Simulation summary

crystal & space group & system & theory & result \\
\hline
Fe2Pd3Au & P4/mmm, #123 & opposite spins on successive (100) layers & OFR2 & N(E) within ~0.4 eV of EF 0.801 states/eV per atom; highest spin magnetic moment among all atomic sites 3.089 μ_B \\
2H-tantalum disulfide & P6_3/mmc, #194 & (0001) in-plane biaxial strain of +0.5% & r2SCAN+D3(BJ)-ATM & N(E) within ~0.2 eV of EF 0.776 states/eV per atom; E_strain 0.948 meV/atom; ⟨σ∥⟩ (tension positive) 1.381 GPa \\